DFT results

| crystal | case | theory | remark | result |
|---|---|---|---|---|
| (101) surface of α-cristobalite SiO$_2$ with a single-silanol density of 4.9 nm⁻² | etch step (*O)3Si(OCH3) + HF(g) + H2O(g) → (*O)2SiF(OCH3) + *OH + H2O(g) (HF breaking the Si-O back bond, with H2O as the proton's relay), A$_{cell}$ = 1.63 nm² | r2SCAN+rVV10 | - | length of the new Si-F bond in the product 1.59 Å; length of the new O-H bond in the product 0.96 Å |
| amorphous In-Ga oxide (In:Ga = 3:1) | Ga atom (bonded to 4 O; 3.66 Å from the defect) at interstitial H (charge -1; as a hydroxyl; nearest metals In at 2.7 Å, In at 2.7 Å, In at 2.7 Å, Ga at 2.8 Å and In at 3.2 Å) | HSE06 on r2SCAN geometries | such values missed their lab check; a learned potential made the glass; metals trap two of the electrons, and in HSE06 such forms are almost never as stable as charge +1; includes a lasting rearrangement of the glass | quadrupole coupling C_Q of ⁷¹Ga -18.0 MHz |
| bare NiSi(010), in the setting Pnma, whose b is the shortest axis versus amorphous SiO2 with 4.1 OH per nm² | initial uptake of RuO4 with no inhibitor, under 10 Pa of precursor | transition-state theory on optB88-vdW//r2SCAN+rVV10 (no better than guessing on published processes) | r2SCAN+rVV10 missed its lab check on sticking probabilities; first steps on ideal surfaces, not a film's selectivity; one patch of a glass that a learned potential made; the limits are for a further step that takes 1 s or no time; the slab has a lower form; this approach missed its lab check on selectivity; uptake on NiSi(010) may be too high | lower limit of log10 of the uptake rate on NiSi(010) over that on SiO2 (150 °C) 10.1; lower limit of log10 of the uptake rate on NiSi(010) over that on SiO2 (250 °C) 9.0; lower limit of log10 of the uptake rate on NiSi(010) over that on SiO2 (350 °C) 8.2; upper limit of log10 of the uptake rate on NiSi(010) over that on SiO2 (150 °C) 22.2; upper limit of log10 of the uptake rate on NiSi(010) over that on SiO2 (250 °C) 21.1; upper limit of log10 of the uptake rate on NiSi(010) over that on SiO2 (350 °C) 20.3 |
| amorphous HfO$_2$ surface with an OH density of 6.7 nm⁻² | inhibitor layer of benzenethiol (bound by PhSH + OH* → C6H5S* + H2O), in-plane cell area 1.19 nm² | rev-vdW-DF2//r2SCAN+rVV10 | r2SCAN+rVV10 missed its lab check on layers' densities and losses; one patch of a glass that a learned potential made; the full layer is unfavourable at 200 °C and 100 Pa | reaction energy per added molecule (from 3.3 to 4.2 per nm²) 0.37 eV; reaction energy per added molecule (from 4.2 to 5 per nm²) 1.41 eV |